Computed values

ZnEt2 adsorbed on GaAs(110), with one OH on each top Ga and one H on each top As, coverage 0.74 per nm², intact; r²SCAN+rVV10 (remark: the surface is metastable, as it has a lower form); shortest bond length between an Zn atom of the adsorbate and an O atom of the surface: 2.20 Å; largest change in Zn–C bond distance upon adsorption: 0.037 Å